First-principles data

[MACE-MPA-0+D3(BJ) (machine-learned potential)] MgZnO2 in R3m: volume = 12.0 Å³ per atom
[PET-OMAD-S+D3(BJ) (machine-learned potential)] CdPbSSe in P-6m2, under 3 GPa: volume = 27.4 Å³ per atom
[PET-OMAD-S (machine-learned potential)] Al2CdPd in Fm-3m: volume = 16.1 Å³ per atom
[GGA-PBEsol] Mg2AgCd in Fm-3m, at 2 GPa: volume = 18.4 Å³ per atom